Calculated properties

We ran RPBE//r²SCAN+rVV10 on the etch step *In + *OH + HF(g) → *In-F + H2O(g) (HF turning OH into H2O, with its F going to In) on OH-covered amorphous InGaZnO$_4$ (6.9 nm⁻²) (simulation cell with a 1.16 nm² cross-section parallel to the surface) (remark: not checked against measurements; a higher saddle may lie on the way; one patch of a glass that a learned potential made; the saddle covers only a later part of the step; the saddle covers only part of the step; the surface is metastable, as it has a lower form) and found that its reverse activation energy from the adsorbed products is 0.18 eV.

When a Mg–H defect pair (Mg$_{\mathrm{Al}}$–H$_{\mathrm{i}}$) in θ-aluminum(III) oxide (most stable geometry for each charge state) is calculated with HSE06 hybrid DFT (remark: not checked against measurements), the trap level E$_t$ − E$_v$ (+/0) is 0.17 eV, the pressure coefficient of the (+1/0) charge transition level with respect to the valence band edge is -8 meV/GPa and the d(E$_C$ − E$_T$)/dp, +1/0 level is 53 meV/GPa.